Calculated properties

## InN model cluster In(OH)₂(H₂O)-NHIn(OH)₂(H₂O) at the third transition state of its indium–nitrogen bond cleavage by H₃PO₄ in aqueous medium, 3 further explicit waters, etchant at 1 mol/L, a path on which the metal first binds the new group; at this point: In-N breaks and H transfer
B3LYP-D4/C-PCM results
In(central)–N(leaving) bond length: 3.021 Å
abs(ν_imag): 143 cm⁻¹

## pair of bare Cu(111) and, as its reference, amorphous SiO₂ with 4.1 OH/nm², initial uptake of (cyclopentadienyl)tris(dimethylamido)hafnium after the inhibitor 1-hexyne (100 Pa; a layer with a one-molecule gap in each cell wherever it stays), partial pressure of the precursor: 10 Pa
transition-state theory on r2SCAN+rVV10 (no better than guessing on published processes) results
remark: this method missed its lab check on sticking probabilities; first steps on ideal surfaces, not a film's selectivity; one patch of a glass that a learned potential made; the slab has a lower form; this approach missed its lab check on selectivity; uptake on Cu(111) is rough
log10 uptake rate on Cu(111) minus log10 uptake rate on SiO₂ at 250 °C: -32.0
log10 uptake rate on Cu(111) minus log10 uptake rate on SiO₂ at 350 °C: -27.9

## a-SiO₂ with an OH site density of 4.1 sites/nm², MoOF4 adsorbed, supercell area of 1.45 nm²
transition-state theory on optB88-vdW//r2SCAN+rVV10 results
remark: not checked against measurements; one patch of a glass that a learned potential made; the slab has a lower form
Arrhenius activation energy of molecular desorption at 250 °C: 0.88 eV
log10 of the rate constant for non-dissociative desorption in s⁻¹ at 150 °C: 6.8
log10 of the rate constant for non-dissociative desorption in s⁻¹ at 250 °C: 8.9
log10 of the rate constant for non-dissociative desorption in s⁻¹ at 350 °C: 10.2
log10 of the rate constant for non-dissociative desorption in s⁻¹ at 450 °C: 11.2

## amorphous InGaZnO4 (cooled at 3 K/ps), O atom (bonded to 1 Ga and 2 Zn; 1.74 Å from the defect) at interstitial H (charge +1; as a hydroxyl; nearest metals In at 2.5 Å, In at 2.7 Å, In at 2.7 Å, Zn at 2.7 Å and Ga at 2.7 Å)
DFT-r2SCAN results
remark: such values missed their lab check; a learned potential made the glass
¹⁷O NMR quadrupolar coupling parameter C_Q: 3.62 MHz
quadrupolar asymmetry: 0.52

## amorphous indium gallium zinc oxide with an atomic ratio of In:Ga:Zn = 10:1:1, O atom (bonded to 4 In; 2.55 Å from the defect) at an O vacancy holding two H (charge 0; as two H on metals; the missing O was bonded to 2 In, 1 Ga and 1 Zn; nearest metals Ga at 2.2 Å, Zn at 2.2 Å, In at 2.2 Å, In at 2.3 Å and In at 3.6 Å)
LAK on r2SCAN geometries results
remark: such values missed their lab check; a learned potential made the glass
¹⁷O NMR quadrupolar coupling parameter C_Q: 1.99 MHz

## a-GaZnO (Ga:Zn = 1:2), O atom (bonded to 4 Zn; 3.24 Å from the defect) at an O vacancy (charge 0; the missing O was bonded to 1 Ga and 3 Zn; nearest metals Zn at 1.5 Å, Ga at 1.7 Å, Zn at 2.0 Å, Zn at 3.1 Å and Zn at 3.2 Å)
HSE06 on r2SCAN geometries results
remark: such values missed their lab check; a learned potential made the glass
¹⁷O NMR quadrupolar coupling parameter C_Q: 1.97 MHz

## coincidence interface of Rh(111) with O-terminated α-quartz SiO2(0001), 13:4 surface unit cells, twist angle 13.9°, in-plane strain in SiO₂ of -1.5% and -1.5%
DFT-PBEsol results
remark: not checked against measurements; an idealized interface; the bare oxygen-rich face may have a lower form; its electronic or magnetic state is unsure; the clean interface may be only metastable
work of separation between the interfacial Rh layer and the rest of the Rh: 5.30 J/m^2

## MeCHO adsorbed on amorphous HfO2 with 6.7 OH per nm², adsorbed without dissociation, 0.84/nm²
r2SCAN+rVV10 results
remark: one small patch, and a learned potential made the glass; a bond of the surface opens
adsorbate net charge from Bader analysis: -0.13 e
adsorption-induced vacuum level shift: 0.19 eV

## interstitial O in non-crystalline Ga-Zn oxide of metal ratio Ga:Zn = 2:1, at a site where it rests at charge 0 as a peroxide ion, with O bonded to Ga at 1.92 Å, Zn at 1.96 Å, and O bonded to Ga at 1.87 Å, Fermi level at the conduction band minimum, against ½O2
DD-PBE0 results
remark: a learned potential made the glass; not checked against measurements, and a related check on crystals missed; a single hole may be bound too weakly; one site in one model; a lower form of another sort isn't counted
E_f (q = -1): -0.85 eV

## single Rh atom adsorbed at an A-type, square-microfaceted step of Ir(111)
DFT-PBEsol results
remark: the same calculation in r2SCAN+rVV10 missed its lab check on barriers
hop barrier on the terrace at the top of the step: 0.237 eV
hop barrier for an adatom attached at the step's foot, moving along the step: 1.021 eV
barrier for adatom descent by rolling over the step edge, from the upper-edge site: 0.617 eV
step-edge (Ehrlich–Schwoebel) barrier for interlayer hopping, descent saddle minus terrace saddle: 0.076 eV
step-descent barrier by exchange, from the upper step edge: 0.854 eV
additional step-edge barrier for exchange descent, taken as descent saddle energy minus terrace saddle energy: 0.313 eV

## Si(100)-(2×1), with one F on each dimer atom, C atom (in C2H6In; bonded to 3 H and In; one of 2 alike) of reacted InMe3 (split into C2H6FIn (with F from the slab, with no bond to the surface) and CH3 (on Si)), coverage 0.85 per nm²
r2SCAN ΔSCF on r2SCAN+rVV10 geometries results
remark: its lab check passed, but had no case like this; other products may be lower
C 1s binding energy (referenced to the vacuum level of the adsorbate-free surface, calibrated to one measured line): 289.77 eV

## H at the coincidence interface of Ru(0001) with β-Si3N4(0001), one solute atom per 1.58 nm², matched at 25:3 surface cells, rotated by 30°, Si3N4 strained by 2.6% and 2.6%
DFT-r2SCAN results
remark: not checked against measurements; an idealized interface, with no sites tried inside the Si3N4; may not be fully relaxed
EFS^seg, bulk Ru interstitial site to Ru fracture surface (negative if bound): -0.96 eV

## CHCCH(ads) → CHC(ads) + CH(ads) on hexagonal MoSi₂(10-11) (Si termination)
rev-vdW-DF2 results
remark: not checked against measurements
reaction energy E_rxn, non-interacting separate adsorbates: 0.28 eV

## reaction in which the F⁻ anion, accompanied by the NH₄⁺ cation, splits the Si–O bond of Si(OSiH₃)₂(CH₃)–OSiH₃ (a cluster model of a low-dielectric-constant organosilicate) in water, extra explicit H2O: 3, etchant: 1 mol/L, preassociated, mechanism: associative, path: alternative to lowest found
PBE0-D3(BJ)/SMD//B3LYP-D4 results
remark: this method missed its lab check
free energy of activation ΔG_act (25 °C, max. rise from reactants or any prior minimum): 87.6 kJ mol⁻¹

## (001)Si/SiO₂ structure, O atom (bonded to 2 Si at 1.62 to 1.66 Å with an angle of 156°; 2.5 Å from the defect's centre; 0.3 Å into the amorphous SiO2 from the interface) at an O vacancy (charge 0; 0.5 Å into the amorphous SiO2 from the interface) in a stack
PBEsol ΔSCF on HSE06 geometries results
remark: atoms' shifts narrowly missed their lab check; one small model of the interface
core-level shift (CLS) of O 1s from its mean binding energy inside the pristine (defect-free) amorphous SiO₂: -1.23 eV
ΔE_init(O 1s) relative to the mean binding energy inside defect-free a-SiO₂: 0.09 eV
final-state term in ΔEB(O 1s), taking the interior mean of the defect-free amorphous SiO₂ as zero: -1.32 eV

## ZrN (space group Fm-3m), substrate-free layer, 0.46 nm thick, parallel to the (100) plane, 2-layer slab
RPBE on rescaled r2SCAN geometries results
remark: this method missed its lab check on elements' work functions
Φ: 2.40 eV